Simulation summary

cubic GaAs, interstitial H atom next to an As-site vacancy (Hᵢ–V_As), charge +2, atom: As with 4 Ga at 2.40 to 2.50 Å, 4.0 Å from the defect by HSE06 ΔSCF on r²SCAN geometries (remark: such values missed their lab check; one k-point can split like atoms by about 0.3 eV) -> ΔE_B(As 3d) relative to the perfect crystal 0.62 eV
diamond cubic Si, Si self-interstitial next to substitutional As (Siᵢ–As_Si), charge +1, atom: As with 5 Si at 2.36 to 3.00 Å, part of the defect by PBEsol ΔSCF on r²SCAN geometries (remark: such values missed their lab check; one k-point can split like atoms by about 0.3 eV; less sure, as charge may have moved towards the hole) -> As 3d BE shift referenced to the arsenic-on-silicon defect with charge +1 -0.55 eV
HfO₂-covered GaAs(110), As atom (bonded to 3 Ga at 2.45 to 2.51 Å; 0.6 Å into the GaAs from the interface) in a stack by r²SCAN ΔSCF on HSE06 geometries (remark: atoms' shifts narrowly missed their lab check; one small model of the interface) -> As 3d core-level shift with respect to the mean binding energy in the GaAs interior -0.22 eV
cubic BAs (F4̄3m), interstitial H atom next to an interstitial H atom (Hᵢ–Hᵢ), charge 0, atom: As with 1 H at 1.50 Å and 3 B at 2.04 Å, 1.5 Å from the defect by r²SCAN ΔSCF (remark: such values missed their lab check) -> ΔE_B(As 3d) relative to the perfect crystal 0.03 eV, initial-state As 3d binding-energy shift with respect to the pristine crystal 0.03 eV, ΔE_B(As 3d) due to final-state effects (vs. the pristine host) 0.00 eV
alpha-quartz SiO₂, interstitial F atom next to an As-on-Si substitution (Fᵢ–As_Si), charge 0, atom: As with 4 O at 1.71 to 1.76 Å and 1 F at 1.77 Å, part of the defect by HSE06 ΔSCF on r²SCAN geometries (remark: such values missed their lab check) -> As 3d BE shift referenced to the arsenic-on-silicon defect with charge +1 -1.69 eV
Al₂O₃ on the As-terminated (001) face of In₀.₅Ga₀.₅As, As atom (bonded to 2 Al at 2.50 to 2.63 Å, 1 Ga at 2.63 Å and 1 In at 2.79 Å; 1.0 Å into the In0.5Ga0.5As from the interface) in a stack by PBEsol ΔSCF on HSE06 geometries (remark: atoms' shifts narrowly missed their lab check; one small model of the interface; the alloy is an ordered stand-in) -> As 3d core-level shift with respect to the mean binding energy in the In₀.₅Ga₀.₅As interior -0.09 eV, initial-state component of the arsenic 3d chemical shift from the mean peak position inside the In₀.₅Ga₀.₅As -0.16 eV, core-hole screening contribution to the As 3d shift with respect to the average line in the interior of the In₀.₅Ga₀.₅As 0.07 eV
CuAu-type InGaAs₂, Ti-on-Ga substitution (Ti_Ga), In and Ga in alternate (001) planes (the real alloy is mostly random), charge +1, atom: As with 1 Ti at 2.48 Å, 1 Ga at 2.51 Å and 2 In at 2.67 Å, 2.5 Å from the defect by r²SCAN ΔSCF (remark: such values missed their lab check; one k-point can split like atoms by about 0.3 eV) -> ΔE_B(As 3d) relative to the perfect crystal 0.12 eV, initial-state As 3d binding-energy shift with respect to the pristine crystal 0.12 eV, ΔE_B(As 3d) due to final-state effects (vs. the pristine host) 0.00 eV
AlAs coherently grown on (001)-oriented GaAs, As atom (bonded to 4 Al at 2.46 Å; 2.1 Å into the AlAs from the interface) in a stack by HSE06 ΔSCF (remark: atoms' shifts narrowly missed their lab check; one small model of the interface; includes this model's interface dipole) -> As 3d core-level shift with respect to the mean binding energy in the GaAs interior -0.12 eV
diamond-cubic Ge, substitutional Si next to substitutional As (Si_Ge–As_Ge), at the measured lattice, charge +1, atom: As with 1 Si at 2.43 Å and 3 Ge at 2.50 Å, part of the defect by PBEsol ΔSCF on r²SCAN geometries (remark: such values missed their lab check; one k-point can split like atoms by about 0.3 eV; less sure, as charge may have moved towards the hole) -> As 3d BE shift referenced to the arsenic-on-germanium defect with charge +1 0.04 eV
wurtzite GaN, F-on-N substitution next to an As-on-N substitution (F_N–As_N), charge 0, atom: As with 4 Ga at 2.27 to 2.33 Å, part of the defect by HSE06 ΔSCF on r²SCAN geometries (remark: such values missed their lab check) -> As 3d BE shift referenced to the arsenic-on-gallium defect with charge +2 -5.11 eV
monoclinic ZrO2 (P21/c), As on Zr's site, charge -1, atom: As with 3 O at 1.82 to 1.86 Å, part of the defect by PBEsol ΔSCF on r²SCAN geometries (remark: such values missed their lab check) -> As 3d BE shift referenced to the arsenic-on-zirconium defect with charge +1 -1.53 eV
B3 AlAs, Si-on-Al substitution (Si_Al), charge +1, atom: As with 1 Si at 2.40 Å and 3 Al at 2.50 Å, 2.4 Å from the defect by PBEsol ΔSCF on r²SCAN geometries (remark: such values missed their lab check) -> ΔE_B(As 3d) relative to the perfect crystal 0.69 eV